Calculated properties

* monoclinic HfO2 [P21/c], S on O's site next to Ti on Hf's site, charge 0, on the O site with 4 Hf at 2.14 to 2.25 Å, atom: Hf with 6 O at 2.02 to 2.26 Å and 1 S at 2.48 Å, 2.5 Å from the defect: PBEsol ΔSCF on r²SCAN geometries (remark: such values missed their lab check, which had only other elements; the frozen core may make Hf's shifts 10 to 20% too large) Hf 4f core-level shift relative to the perfect crystal -0.36 eV